Calculated properties

HSE predicts that N on C's site next to Si on C's site in 4H-SiC (space group P63mc) (4H polytype, charge 0, spin 1/2, on the hexagonal site of C and the quasi-cubic site of C, about Cs symmetry, nucleus: Si with 2 C at 1.87 Å, 1 N at 1.91 Å and 1 Si at 2.17 Å, with the most spin) (remark: this charge is never the stable one; the isotropic part lacks core polarization) has a ²⁹Si principal hyperfine coupling constant (smallest in magnitude) of -92.9 MHz, a ²⁹Si A-tensor principal component of second-largest magnitude of -94.3 MHz and a largest-magnitude principal value of the ²⁹Si hyperfine tensor of -142 MHz.
HSE predicts that Ir on Si's site in β-Si3N4 (space group P63/m) (charge -2, spin 1/2, about C1 symmetry, nucleus: Si with 4 N at 1.63 to 1.77 Å, 3.04 Å from the atom with the most spin) (remark: the ground state is unsure; the isotropic part lacks core polarization) has a ²⁹Si principal hyperfine coupling constant (smallest in magnitude) of -10.4 MHz, a ²⁹Si A-tensor principal component of second-largest magnitude of -10.9 MHz and a largest-magnitude principal value of the ²⁹Si hyperfine tensor of -13.7 MHz.